Computed values

formula & space group & functional & remark & E_f [eV per atom] & lab value \\
\hline
CdHgSeTe & P3m1 & DFT-r2SCAN & doubtful: it includes the strain energy of another functional's geometry & -0.4 & - \\
CaMg₄Yb & P6̄m2 & DFT-PBEsol & - & -0.1 & - \\
AsBrSn & P3m1 & rVV10 & - & -0.3 & - \\
Hg₂MgSe₂Te & Immm & WC & - & -0.5 & - \\
Al₂CO (aluminum monoxycarbide) & P6̄m2 & DFT-PBE & - & -1.2 & - \\
Ba2SrTi3O9 & P-3m1 & MACE-MPA-0+D3(BJ) (machine-learned potential) & - & -3.3 & - \\
rocksalt zinc(II) oxide & Fm3̄m & DFT-PBEsol & - & -1.4 & ZnO (P63mc): formation enthalpy -348.28 kJ/mol (298.15 K) \\
ordered MoSe₀.₅Te₁.₅ & P3m1 & rev-vdW-DF2 & - & -0.3 & - \\